DFT results

r2SCAN gives RbMgCO3F (space group P-62m) a ∂Eg/∂p of 67.1 meV/GPa, a computed dE_g/d ln V of -4.65 eV, a computed volume deformation potential of the minimum direct band gap of -4.75 eV and an inverse volume compressibility of 69.3 GPa.
r2SCAN gives AlTlO2 (space group Fd-3m) a ∂Eg/∂p of 18.1 meV/GPa, a computed dE_g/d ln V of -1.93 eV, a computed volume deformation potential of the minimum direct band gap of -2.37 eV and an inverse volume compressibility of 107 GPa.
r2SCAN+rVV10 predicts that IrNaRb2Br6 (space group P-3m1) has a ∂Eg/∂p of -125 meV/GPa, a computed dE_g/d ln V of 1.41 eV, a computed volume deformation potential of the minimum direct band gap of 1.33 eV and an inverse volume compressibility of 11.3 GPa.
r2SCAN gives MgAgF6 (space group P-31c) a ∂Eg/∂p of -20.9 meV/GPa, a computed dE_g/d ln V of 0.93 eV, a computed volume deformation potential of the minimum direct band gap of 1.29 eV, a logarithmic derivative of the magnetic moment with respect to volume of 0.08 and an inverse volume compressibility of 44.4 GPa.